DFT results

1. zinc-blende aluminum monophosphide(110) in F-43m, slab thickness = 11.6 Å: LDA electron affinity (EA) 4.73 eV